compound & symmetry & functional & remark & result \\
\hline
V2FePtN & P4/mmm, No. 123 & DFT (r2SCAN) & metallic, and in good metals electrons carry most of the heat & B/G 1.64; longitudinal sound velocity 6.09 km s⁻¹; shear sound velocity 3.53 km s⁻¹; Debye velocity 3.92 km s⁻¹; T_D 511 K; minimum phonon thermal conductivity 1.4 W/m·K \\
Pr6Ti2O6S7 & P21/m, No. 11 & DFT (r2SCAN) & - & NN Ti–O separation 1.79 angstrom; NN Ti–S separation 2.29 angstrom; NN Pr–O separation 2.34 angstrom; NN Pr–S separation 2.85 angstrom \\
molybdenum nickel boride (Mo2NiB2) & P4/mbm, No. 127 & DFT (r2SCAN) & - & principal component of the electric field gradient at the molybdenum site -4.25 ×10²¹ V/m²; Mo quadrupolar asymmetry parameter η_Q 0.16; size of the Mo NMR quadrupolar coupling C_Q 2.26 MHz; frequency of the uppermost Mo NQR line 0.675 MHz; principal component of the electric field gradient at the nickel site -2.06 ×10²¹ V/m²; Ni quadrupolar asymmetry parameter η_Q 0.00 \\
BaGeF & R-3m, No. 166 & DFT (r2SCAN) & - & mean net atomic charge of Ba from Bader analysis 1.49 e; mean net atomic charge of Ge from Bader analysis -0.62 e; mean net atomic charge of F from Bader analysis -0.87 e \\
LaYAu & P4/nmm, No. 129 & DFT (r2SCAN) & - & C11 81.9 GPa; C12 30.1 GPa; C13 48.0 GPa; C33 110 GPa; C44 9.4 GPa; C66 25.3 GPa \\
AgCuIrO4 & Imma, No. 74 & hybrid DFT (HSE06) & - & calculated minimum vertical gap between the valence and conduction bands 0.45 eV \\
Mn3Ti3Sb2O16 & P1 & r²SCAN+U shifted to the HSE06 gap & - & calculated E_onset − E_g 0.11 eV; direct absorption onset at α = 10 μm⁻¹ 3.92 eV; direct absorption coefficient at 589 nm 0.00 per μm; ideal PCE at 0.5 μm absorber thickness (direct transitions only) 14.2 % \\
BaSn2Bi & Cmcm & r²SCAN+rVV10 & - & ⟨V_Bader⟩(Ba) 27.0 Å³; ⟨V_Bader⟩(Sn) 33.4 Å³; ⟨V_Bader⟩(Bi) 37.1 Å³ \\
Hf2MoPd & P4/mmm, No. 123 & DFT (r2SCAN) & - & mean imaginary dielectric constant ε₂ due to interband transitions at wavelengths of 800 to 2500 nm 38 \\
BiMgO3 & P21/c & r²SCAN+SOC & - & valence-band spin splitting Δ_v 0.00 meV; linear spin-splitting coefficient for holes 0.00 eV Å; energy separation of the spin-split conduction bands 0.00 meV; conduction-band spin-splitting coefficient α 0.00 eV Å \\
Hf2Rh & Fd-3m & DFT (r2SCAN) & - & incompressibility 153 GPa \\
Ba2AgIn3Sn4 & P-4m2 & DFT (r2SCAN) & - & number of 5p electrons per indium atom in filled states 2.2; normalized first moment of the occupied In 5p projected density of states about E_F -3.68 eV; number of 5s electrons per tin atom in filled states 1.5; normalized first moment of the occupied Sn 5s projected density of states about E_F -7.38 eV; number of 5p electrons per tin atom in filled states 3.0; normalized first moment of the occupied Sn 5p projected density of states about E_F -2.73 eV \\
C4H4N6S4Zn & P212121 & r²SCAN+rVV10 & - & m_e* along a 2.2 mₑ; effective electron mass in the c direction 3.1 mₑ; electron mass parallel to the b-axis 6.1 mₑ \\
BiPdSnO6 & P-31c, No. 163 & DFT (r2SCAN) & - & Bi-6s N(E_F) per eV per Bi atom 0.56; Bi-6p N(E_F) per eV per Bi atom 0.030; Pd-4d N(E_F) per eV per Pd atom 0.43; Sn-5s N(E_F) per eV per Sn atom 0.021; Sn-5p N(E_F) per eV per Sn atom 0.047; O-2p N(E_F) per eV per O atom 0.37 \\
CuGaAl6 & P4/mmm, No. 123 & DFT (r2SCAN) & - & ⟨V_Bader⟩(Cu) 17.2 Å³; ⟨V_Bader⟩(Ga) 20.0 Å³; ⟨V_Bader⟩(Al) 14.3 Å³ \\
changoite (Na2Zn(SO4)2·4H2O) & - & DFT (r2SCAN) & - & number of 2p electrons per oxygen atom in filled states 5.0; centre of gravity of the occupied O 2p states with respect to the top of the valence band -3.05 eV \\